First-principles data

Crystal  Space group  Theory  Result  experiment
Ba(ClO3)2·H2O  C2/c, no. 15  r2SCAN  shear modulus 15.0 GPa; Young's modulus 39.3 GPa; Poisson ratio 0.31; density 3.25 g/cm³; hydrostatic bulk modulus 34.3 GPa; universal anisotropy index 0.82  density = 3180 kg/m³ (293 K)
Ta3Ru2  P4/mmm, no. 123  r2SCAN  states at Fermi level with spin-orbit coupling 0.80 per eV per atom; cohesive energy with spin-orbit coupling 7.28 eV/atom  -
PuZr2N4  Cmcm, no. 63  r2SCAN  nearest neighbours (Zr–N) 2.20 Å; nearest neighbours (Pu–N) 2.22 Å  -
Sc8Ga2Si  C2/m, no. 12  r2SCAN  plasma frequency 1.61 eV; rms Fermi velocity 1.86 ×10⁵ m/s; resistivity times mean free path 38.6 ×10⁻¹⁶ Ω m²; lowest plasma frequency 1.43 eV; highest plasma frequency 1.78 eV; resistivity times mean free path along best axis 32.7 ×10⁻¹⁶ Ω m²  -
BaPdAu11  C2/m, no. 12  r2SCAN  states at the Fermi level per eV per atom of its element (Ba 5d) 0.30; states at the Fermi level per eV per atom of its element (Pd 4d) 0.33; states at the Fermi level per eV per atom of its element (Au 5d) 0.080  -
As2TeSe2  R3m, no. 160  r2SCAN+rVV10  mean Bader basin volume (As) 18.5 Å³; mean Bader basin volume (Te) 33.4 Å³; mean Bader basin volume (Se) 26.7 Å³  -
BaPd6Ga12  R-3m, no. 166  r2SCAN  field gradient Vzz (Ba) -0.27 ×10²¹ V/m²; field gradient's asymmetry (Ba) 0.00; quadrupole coupling size (Ba) 1.52 MHz; highest NQR line (Ba) 0.758 MHz; field gradient Vzz (Pd) 0.96 ×10²¹ V/m²; field gradient's asymmetry (Pd) 0.10  -
double perovskite La2CoPtO6  -  r2SCAN+U shifted to the HSE06 gap  onset of direct absorption at 1 per μm 3.57 eV; theoretical onset above band gap 0.30 eV; onset of direct absorption at 10 per μm 3.77 eV; direct absorption at 589 nm 0.00 per μm; efficiency of an ideal solar cell 0.5 μm thick by direct absorption 1.0 %  -